DFT results

Calculations on the reaction N2H4* → NH2NH* + H* on Mo(321) precovered with 3.0 (CH3)3CN per nm² (1.67 nm² cell) with harmonic transition-state theory on optB88-vdW//rev-vdW-DF2 (remark: the same calculation in rev-vdW-DF2 missed its lab check on clean surfaces' barriers; the layer rearranges into a lower form than its reference; the layer has a lower arrangement that the search missed; the search may have missed a lower arrangement of the layer) yield a log₁₀(k_−1/s⁻¹), reverse step, per site with θ = 1 for each reacting adsorbate, T = 300 °C of -0.9.

With harmonic transition-state theory on r2SCAN+rVV10//rev-vdW-DF2, we obtain for the reaction HfCp2Cl2* + H* → HfCpCl2* + CpH* on Hf/N-terminated HfN(100) (remark: the same calculation in rev-vdW-DF2 missed its lab check on barriers; only an estimate, as no saddle converged) a log₁₀(k_−1/s⁻¹), reverse step, per site with θ = 1 for each reacting adsorbate, T = 300 °C of -5.5.

With harmonic transition-state theory on rev-vdW-DF2, we obtain for decomposition of surface-bound Rh(cyclo-CCHCHCHCH)(CO)$_2$ to adsorbed Rh(CO)$_2$ and adsorbed cyclo-CCHCHCHCH on rhodium (100) (remark: this method missed its lab check on barriers) a log₁₀(k_−1/s⁻¹), reverse step, per site with θ = 1 for each reacting adsorbate, T = 300 °C of 11.8.

With harmonic transition-state theory on RPBE//rev-vdW-DF2, we obtain for the reaction Ru(CH2CHCHCH2)(PhEt)* + O* → Ru(PhEt)* + CH2CHCHCH2O* on Ru(10-15) (PhEt: ethylbenzene) (remark: an adsorbate's ring lies on the surface, and has nearly left its metal; only an estimate, as no saddle converged) a log₁₀(k_−1/s⁻¹), reverse step, per site with θ = 1 for each reacting adsorbate, T = 300 °C of -2.7.